First-principles data

[MS1] BaSrZn2O4 (space group Amm2) (remark: doubtful: the cell and its end members may not have kept one structure): ΔH_mix relative to BaZnO2 (Cmcm) and SrZnO2 (Cmcm) = 8.128 meV per atom